Calculated properties

Task: estimate the rev-vdW-DF2 result for Ir(acac)(CO)2 adsorbed on Ir(111) precovered with 2.5 acac per nm² (1.61 nm² cell, acac: acetylacetonate).
Answer: shortest Ir-Ir bond length at the adsorbate/surface interface 2.61 Å, shortest C–Ir bond length between adsorbate and surface 1.92 Å, largest C-C bond length inside the adsorbate 1.51 Å, d(Ir–O) in the adsorbate 2.07 Å, max. C-O bond length (adsorbate) 1.29 Å and max. Ir-C bond length (adsorbate) 2.05 Å